First-principles data

HSE06 predicts that KMoOsO6 (P-31m) (remark: doubtful: a missing or small moment may come from starting with too little spin, or none) has a calculated band gap of 0.0 eV.
mTASK predicts that Sn7Se6Te (C2/m) (on the lattice of Ge7Se6Te) has a density of states within about 0.4 eV of the Fermi level of 0.073 states/eV per atom.
MACE-MPA-0 (machine-learned potential) predicts that CaAu5Si2 (Immm) has a volume of 20 Å³/atom.
HSE06 predicts that Nb3B4 (Immm) (+2% (100) biaxial strain) (remark: doubtful: the k-mesh, or the interpolation on it, may be too coarse) has a density of states within about 0.2 eV of the Fermi level of 0.265 states/eV per atom.
GGA-PBEsol gives In2SnI4 (C2/m) (remark: doubtful) a static permittivity of 20.
MACE-MPA-0 (machine-learned potential) gives Mg3SnSeTe3 (R3m) a shear modulus (Hill average) of 23.02 GPa, a Young's modulus (Hill average) of 58.46 GPa, an elastic constant C11 of 70.82 GPa, an elastic constant C12 of 27.85 GPa, an elastic constant C13 of 28.03 GPa and an elastic constant C33 of 71.20 GPa.
SevenNet-0 (machine-learned potential) gives Ca2Au2Ga3Al (Cm) a lowest optical phonon at the zone centre (negative if imaginary) of 46.75 cm⁻¹.
v2-sregTM gives W2Ru7Ni (P3m1) a calculated band gap of 0.0 eV.
GGA-PBEsol predicts that RuCoPbO6 (P312) (-2.25% uniaxial strain parallel to [0001]) has a density of states within about 0.2 eV of the Fermi level of 0.430 states/eV per atom, a spin polarisation near the Fermi level of 35.95 %, a largest spin moment on one atom of 0.617 μB, an energy relative to the unstrained cell of 1.605 meV/atom and a uniaxial stress, positive in tension of -1.502 GPa.
B3PW91 predicts that tetragonal bismuth ferrite has a largest spin moment on one atom of 4.026 μB. In the lab, BiFeO3 (perovskite, R3c) shows an ordered moment of 3.7 μB (for Fe, neutron diffraction).
PET-MAD-S 1.6 (machine-learned potential) gives Sc4AsSb2Bi (P2/m) a shear modulus (Hill average) of 40.50 GPa, a Young's modulus (Hill average) of 101.5 GPa, a Poisson's ratio (Hill average) of 0.252, a longitudinal speed of sound in a polycrystal of 4.525 km/s, a transverse speed of sound in a polycrystal of 2.605 km/s and an elastic Debye temperature of 296.1 K.
HISS predicts that FeNiCo16 (C2/m) has a density of states within about 0.4 eV of the Fermi level of 0.152 states/eV per atom, a spin polarisation near the Fermi level of 25.93 % and a largest spin moment on one atom of 3.446 μB.
HSE06 gives ordered Ba0.5Sr0.5LiP (P-3m1) a calculated smallest direct gap of 1.854 eV.
PET-OMAD-S (machine-learned potential) gives MgCu2HfSe4 (I-4) an energy of formation of -0.7 eV/atom.
AK13 predicts that Cs2ZnGeSe4 (P4/nbm) has a calculated smallest direct gap of 2.581 eV.
MACE-MPA-0 (machine-learned potential) predicts that CaMg (Pnma) has a volume of 31 Å³/atom.